{"formula": "a free-standing (111) film of 5 cation layers cut from polar orthorhombic (Pca21) HfO2", "case": "polar axis c, with 2 H2O taken up on each face per 45 Å² cell", "xc": "r2SCAN+rVV10", "remark": "not checked against measurements", "polar displacement at the film center normalized to the bulk value (along the bulk polar direction) [%]": 72, "in-plane polar displacement of cations relative to anions at the film centre (magnitude) [Å]": 0.208, "mid-film polar displacement δz (cations relative to anions, z toward the positive face) [Å]": 0.063}